First-principles data

Task: estimate the HSE result for an O vacancy with added NH near the interface of amorphous La2O3 on amorphous SiO2 (0.5 Å into the amorphous La2O3 from interface 1) (remark: one site in one model; a metastable level; the passivant doesn't stay bonded at the defect; an unsure charge correction; its depth differs with its charge; this method missed its lab check).
Answer: transition level above valence band of amorphous La2O3 (+3/+2) 1.80 eV